Simulation summary

## amorphous multicomponent oxide with In, Ga and Zn cations in a mole ratio of 3:1:1, In atom (bonded to 6 O; 2.49 Å from the defect) at interstitial H (charge -1; as a hydroxyl; nearest metals In at 2.5 Å, Zn at 2.7 Å, In at 2.7 Å, In at 2.8 Å and In at 3.1 Å)
DFT-r2SCAN results
remark: not checked against measurements; a learned potential made the glass; it may ionize in a larger cell; metals trap two of the electrons, and in HSE06 such forms are almost never as stable as charge +1; includes a lasting rearrangement of the glass; without the cell's charged background, about 0.2 eV higher per unit of positive charge; with the core hole its sign may differ
ΔEB(In 1s, initial state) with respect to the pristine-film In average: -0.15 eV
change in the atom's initial-state In 1s binding energy on introducing the defect: -0.44 eV

## amorphous HfO2 surface bearing 6.7 OH groups per nm², reaction [C5H7O2]* + HfCp2Me2 → Me* + [C5H7O2]Hf(C5H5)2Me* (HfCp2Me2 = bis(cyclopentadienyl)dimethylhafnium) at a full inhibitor layer of acetylacetone (enol) (bound by Hacac + OH* → C5H7O2* + H2O; 3.3 per nm²), less one molecule per cell,, 1.19 nm² cell
HSE06-D3(BJ)//r2SCAN+rVV10 results
remark: not checked against measurements; a product has no bond to the surface, and might desorb; one patch of a glass that a learned potential made
energy of the adsorbed products relative to the separated reactants: -0.13 eV

## Pt(CH3)2(CO)2* on Si-terminated PtSi(011) (setting with b < a < c)
rev-vdW-DF2 results
remark: this method missed its lab check on binding energies
ΔG_ads (harmonic approximation, 200 °C, 10 Pa): 0.03 eV
ΔG_ads (harmonic approximation, 300 °C, 10 Pa): 0.31 eV
ΔG_ads (harmonic approximation, 400 °C, 10 Pa): 0.59 eV

## bare C54-TiSi2(001), surface Ti atom (bonded to 6 Si, and to O and N of the adsorbate; 0.1 Å above the adsorbate-free surface's top heavy atom) beside intact adsorbed NO, coverage 0.64 per nm²
RPBE ΔSCF on r2SCAN+rVV10 geometries results
remark: its lab check passed, but had no case like this; the thin slab distorts; the surface is metastable, as it has a lower form; at best metastable, as a reacted form is lower
XPS chemical shift of Ti 2p3/2 from the substrate component: 0.79 eV

## gaseous BaCl2⁺, doublet, cation of: barium dichloride
ωB97X-D3(BJ) results
vibrational wavenumber in the harmonic approximation (mode 1 out of 3, lowest first): 205 cm^-1
vibrational wavenumber in the harmonic approximation (mode 2 out of 3, lowest first): 220 cm^-1
vibrational wavenumber in the harmonic approximation (mode 3 out of 3, lowest first): 308 cm^-1

## gaseous GeEtCl2, name: dichloro(ethyl)germanium
ωB97M-V without VV10//ωB97X-D3(BJ) results
remark: not checked against measurements
average static electronic dipole polarizability: 12.9 Å³

## gas-phase dissociative electron attachment e⁻ + GeHMe3 → GeHMe2 + CH3⁻
PBE0-D3(BJ)//ωB97X-D3(BJ) results
remark: not checked against measurements
0 K thermochemical threshold energy: 3.38 eV

## amorphous SiO2 surface bearing 4.1 OH groups per nm², reaction O-[C3H9Si]* + Ru(dmpd)2 → O-Ru(dmpd)* + [C3H9Si]dmpd (Ru(dmpd)2 = bis(2,4-dimethylpentadienyl)ruthenium) at a full inhibitor layer of (dimethylamino)trimethylsilane (bound by SiMe3(NMe2) + H* → SiC3H9* + C2H7N; 2.8 per nm²), less one molecule per cell,, 1.45 nm² cell
r2SCAN+rVV10 results
remark: not checked against measurements; from a constrained structure, not a true saddle; one patch of a glass that a learned potential made; the slab has a lower form
transition-state energy relative to the separated reactants: 2.09 eV
reaction barrier from the adsorbed state: 2.84 eV

## a 5-atom Pd cluster on bare WC(0001), ending in W, unreacted with the surface
r2SCAN+rVV10 results
remark: this method missed its lab check; a larger cell may hold a lower, longer shape
energy of the heaped or upright form less the flat-lying form: 2.09 eV

## substitutional F at the O site in low-density amorphous InGaZnO4 (ρ = 5.24 g/cm³), at an O site originally bonded to Zn at 2.02 Å, Zn at 2.04 Å, In at 2.22 Å, In at 2.23 Å
DFT-HSE06 results
remark: a learned potential made the glass; not checked against measurements; one site in one model
charge-state transition level (1+/1−) under the CBM: -0.52 eV

## cubic MgO (magnesium oxide) in Fm-3m, no. 225, Ba_Mg, in the growth that favours it most, with chemical potentials relative to the elements of -4.4 eV for Ba and -4.85 eV for Mg
r2SCAN with HSE06 band edges + a polaron self-interaction correction results
remark: not converged with the cell's size; not checked against measurements
formation energy at the VBM for charge state +1: 4.27 eV

## amorphous multicomponent oxide with In, Ga and Zn cations in a mole ratio of 2:3:1, O atom (bonded to 2 Ga and 1 Zn; 2.05 Å from the defect) at an O vacancy (charge +2; the missing O was bonded to 1 In, 2 Ga and 1 Zn; nearest metals Ga at 1.9 Å, Ga at 2.2 Å, Zn at 2.3 Å, In at 2.7 Å and Ga at 3.0 Å)
DFT-r2SCAN results
remark: not checked against measurements; a learned potential made the glass; without the cell's charged background, about 0.2 eV higher per unit of positive charge; with the core hole its sign may differ
ΔEB(O 1s, initial state) with respect to the pristine-film O average: 0.76 eV
change in the atom's initial-state O 1s binding energy on introducing the defect: 0.99 eV

## clean strained-Si (001) surface (2×1, +3.0% in-plane strain), reaction Al (adatom) + Si (top layer) → Al (top layer) + Si (adatom) (an adatom's exchange into the top layer), 2.51 nm² cell
HSE06-D3(BJ)//r2SCAN+rVV10 results
remark: not checked against measurements; a bare dimer is flat rather than buckled in some state; its electronic state is in doubt; on this stretched face a flat dimer may be lower
ΔE‡: 0.81 eV
reverse barrier: 0.77 eV

## gas-phase dissociative electron attachment e⁻ + SiEtCl3 → SiCl3⁻ + C2H5
r2SCAN-D4//ωB97X-D3(BJ) results
remark: not checked against measurements
0 K thermochemical threshold energy: 0.81 eV

## 2H-WS2 (space group P63/mmc) with Nb replacing 3.12% of the W atoms (5.7×10²⁰ cm⁻³), bulk layered crystal, periodic array of neutral dopants, at the undoped r2SCAN+rVV10 lattice, no spin-orbit coupling
TASK on r2SCAN+rVV10 geometries results
remark: the same calculation in HSE06 missed its lab check
m_opt (pristine host, rigid-band model, equal hole density): 0.740 m0
unscreened plasma energy of the undoped host in the rigid-band approximation at the same hole concentration: 1.04 eV

## O vacancy near the interface of SiO2 on Si-strained Si0.5Ge0.5(001), 4.5 Å into the amorphous SiO2 from interface 2, at a site bonded to 2 Si
DFT-HSE06 results
remark: one site in one model; one charge is only metastable; this method missed its lab check; includes rebonding
total mass-weighted displacement, +1/0: 14.6 amu^½ Å

## gas-phase dissociative electron attachment e⁻ + NbO(OMe)3 → Nb(OMe)3⁻ + O
B2GP-PLYP-D3(BJ)//ωB97X-D3(BJ) results
remark: not checked against measurements; spin-contaminated
0 K thermochemical threshold energy: 7.99 eV

## (Sr, Ti)-codoped w-GaN with Sr on 12.5% and Ti on 12.5% of cation sites, stress-free, one quasi-random Ga36Sr6Ti6N48 cell, lowest unconstrained path found for polarization reversal in 48 formula units
r2SCAN+rVV10 results
remark: not checked against measurements
barrier height for polarization switching: 80.0 meV per formula unit

## 2H-MoSe2 (P63/mmc) with Br on 6.25% of the Se sites (2.0×10²¹ cm⁻³), bulk layered crystal, periodic array of neutral dopants, at the undoped r2SCAN+rVV10 lattice, no spin-orbit coupling
LAK on r2SCAN+rVV10 geometries results
remark: not checked against measurements; its carriers are neither clearly free nor bound
calculated mean energy of the majority-spin in-gap impurity band above the valence band maximum: 0.88 eV
calculated offset from the valence band maximum to the bottom of the majority-spin in-gap dopant band: 0.50 eV
calculated top of the spin-up (majority) in-gap impurity band, referenced to the valence band top: 1.32 eV
fractional occupation of the majority-spin impurity band in the band gap: 80 %
Br character of the majority-spin in-gap impurity band: 7 %
contribution of the atoms neighboring Br to the majority-spin in-gap impurity band: 78 %

## CH2CHCHC adsorbed on the Si-terminated Mo3Si(110) surface
rev-vdW-DF2 results
remark: this method missed its lab check
formation energy referenced to gas-phase CH4 and H2: 4.05 eV

## amorphous ternary oxide containing indium and zinc in a mole ratio of 1 to 3, O atom (bonded to 1 In and 3 Zn; 3.42 Å from the defect) at an O vacancy (charge +2; the missing O was bonded to 1 In and 3 Zn; nearest metals Zn at 1.7 Å, In at 2.0 Å, Zn at 2.6 Å, Zn at 3.1 Å and Zn at 3.2 Å)
LAK on r2SCAN geometries results
remark: such values missed their lab check; a learned potential made the glass
NQCC C_Q for ¹⁷O: 2.29 MHz

## amorphous Si3N4 film surface with NH2 and NH site densities of 4.3 and 4.3 nm⁻², respectively, reaction C11H19O2* + H2 → Hthd + H* at a full inhibitor layer of 2,2,6,6-tetramethyl-3,5-heptanedione (enol) (bound by Hthd + NH2* → C11H19O2* + NH3; 1.7 per nm²), 1.16 nm² cell
ωB97M-V//r2SCAN+rVV10 results
remark: r2SCAN+rVV10 missed its lab check on layers' densities and losses; crowded by its periodic images; its edge-sharing tetrahedra may be unusually reactive; one patch of a glass that a learned potential made; the slab has a lower form
transition-state energy relative to the separated reactants: 2.01 eV
largest Ea from a path minimum: 1.91 eV

## the gas-phase dissociative ionization e⁻ + ScF2 → ScF⁺ + F + 2 e⁻
r2SCAN-D4//ωB97X-D3(BJ) results
remark: not checked against measurements
0 K thermochemical threshold energy: 13.07 eV

## Al3Sc in Pm-3m, free-standing 0.43 nm thick (110) film, 3 atomic layers, both faces Al-terminated, 300 K, current along [1-10]
PBEsol on rescaled r2SCAN geometries results
remark: not checked against measurements; functionals differ widely on its moments
ballistic conductance per unit width at E − EF = -0.2 eV: 3.82 G₀/nm
ballistic conductance per unit width at E − EF = -0.1 eV: 3.75 G₀/nm
ballistic conductance per unit width at E − EF = +0.1 eV: 2.83 G₀/nm
ballistic conductance per unit width at E − EF = +0.2 eV: 2.63 G₀/nm

## zinc-blende SiGe in F-43m, Sn on Ge's site next to interstitial F, an ordered alloy, charge -1, atom: Si with 1 F at 1.80 Å, 3 Ge at 2.40 Å and 1 Sn at 2.63 Å, 1.8 Å from the defect
PBEsol ΔSCF on r2SCAN geometries results
remark: such values missed their lab check; one k-point can split like atoms by about 0.3 eV; the frozen core may make Si's shifts 10 to 20% too large
binding-energy shift of the Si 2p photoemission peak from its position in the defect-free material: -0.02 eV

## O interstitial in an amorphous In-Ga mixed oxide (In:Ga = 3:1 by moles of metal), at a site where it rests at charge 0 as a peroxide ion, with O bonded to Ga at 1.96 Å, In at 2.20 Å, and O bonded to Ga at 1.88 Å, In at 2.56 Å
HSE06 (relaxed in HSE06) results
remark: a learned potential made the glass; not checked against measurements, and a related check on crystals missed; one site in one model
effective U of the defect: -0.81 eV

## reaction H2O* + O* → 2 OH* on Mo(110) precovered with 10.7 O per nm², 1.12 nm² cell
r2SCAN+rVV10//rev-vdW-DF2 results
remark: the same calculation in rev-vdW-DF2 missed its lab check on clean surfaces' barriers; the layer has a lower arrangement that the search missed
activation energy of the reverse reaction from the separately adsorbed products: 0.99 eV
ΔETS relative to the clean surface (gas-phase reference for both): 0.58 eV

## amorphous SiO2 with an amorphous HfO2 overlayer, Si atom (bonded to 4 O at 1.58 to 1.63 Å; 3.4 Å from the defect's centre; 1.5 Å into the amorphous SiO2 from the interface) at Ti on Hf's site (charge 0; 0.4 Å into the amorphous HfO2 from the interface) in a stack
HSE06 ΔSCF results
remark: atoms' shifts narrowly missed their lab check; one small model of the interface; the frozen core made Si's shifts 12% too large in test molecules
Si 2p core-level shift (CLS) referenced to the same atom in the defect-free cell: -0.15 eV

## ZrO2 in Pca21, H on O's site, on the 4a site with 3 Zr + 1 O neighbours at a mean 2.23 Å
DFT-r2SCAN results
Bader charge of the H atom in charge state +1: -0.65 e
Bader charge of the H atom in charge state -1: -0.70 e

## cubic Rh in Fm-3m, no. 225, phosphorus atoms randomly occupying rhodium lattice sites, 2.9 per 100 lattice sites
DFT-PBEsol results
shortest P–P distance: 3.20 angstrom
minimum interatomic distance r_min for P-Rh pairs: 2.32 angstrom
shortest Rh–Rh distance: 2.55 angstrom

## polar orthorhombic (Pca21) HfO2 with Ba on 3.12% of the cation sites and compensating vacancies on 1.56% of the O sites, clamped to the polar phase's (001) plane at 0% biaxial strain, in its own lowest orientation, one quasi-random Hf31BaO63 cell
r2SCAN+rVV10 results
remark: not checked against measurements
pseudocubic short-axis length: 5.019 angstrom
bpc (apc ≤ bpc ≤ cpc): 5.071 angstrom
max(apc, bpc, cpc): 5.253 angstrom

## clean W(110) surface, trichloro(cyclopentadienyl)hafnium adsorbed on a full inhibitor layer of aniline (bound by aniline → C6H6N* + ½ H2; 2.0 per nm²), 1.48 nm² cell, gas at 10 Pa
transition-state theory on optB88-vdW//r2SCAN+rVV10 results
remark: not checked against measurements; the adsorbed precursor has a lower state, perhaps behind a barrier; with estimated vibrations
log10 of the equilibrium fractional coverage of the molecular (non-dissociated) precursor state at 250 °C, ignoring its reactions: -7.4